Calculated properties

GdNi4As2 in P42/mnm, (100) surface plane, 3.6 Å slab by PBEsol+DMFT -> largest lasting moment of a d shell in the paramagnet 0.265 μB, largest instantaneous moment of a d shell 1.005 μB, mass enhancement of the quasiparticles 1.708